DFT results

When Y2Fe5Al5 in Pmmm is calculated with r²SCAN, the resistivity × MFP, worst axis is 34.9 ×10⁻¹⁶ Ω m².